At the r2SCAN meta-GGA level, a sulfur-for-oxygen substitution next to a germanium-for-silicon substitution (S_{O}–Ge_{Si}) in alpha-quartz SiO₂ (in the q = 0 charge state) (remark: such values missed their lab check) shows an O 1s binding energy shift from the defect-free crystal in the initial-state approximation, for one atom 3.8 Å from the defect centre (lower value of 2 site types at this distance) of -0.09 eV, an initial-state O 1s core-level binding energy shift relative to the pristine crystal for an atom 3.8 Å from the defect center (higher value of 2 inequivalent site types at that distance) of 0.00 eV and an initial-state shift in O 1s core-electron binding energy (ΔCEBE) from its perfect-crystal value, for a single atom 5.3 Å from the defect center of -0.09 eV.

According to r2SCAN meta-GGA, fluorine in an interstitial position next to fluorine in an interstitial position (Fᵢ–Fᵢ) in baddeleyite-type HfO₂ (in the q = -2 charge state) (remark: such values missed their lab check) has an O 1s ΔBE (initial state, defective minus perfect crystal, 2-atom average at 1.3 Å from the defect center) of -0.58 eV, an O 1s ΔBE (initial state, defective minus perfect crystal, 2-atom average at 3.4 Å from the defect center) of -0.53 eV, an O 1s ΔBE (initial state, defective minus perfect crystal, 2-atom average at 5.1 Å from the defect center) of -0.52 eV and an O 1s ΔBE (initial state, defective minus perfect crystal, 2-atom average at 5.3 Å from the defect center) of -0.69 eV.

According to r2SCAN meta-GGA, hydrogen in an interstitial position next to a chlorine-for-oxygen substitution (Hᵢ–Cl_{O}) in corundum (Al₂O₃) (in the q = +2 charge state) (remark: such values missed their lab check) has an initial-state O 1s core-level binding energy shift relative to the pristine crystal for an atom 3.3 Å from the defect center (higher value of 2 inequivalent site types at that distance) of 1.41 eV and an initial-state shift in O 1s core-electron binding energy (ΔCEBE) from its perfect-crystal value, for a single atom 3.4 Å from the defect center of 1.35 eV.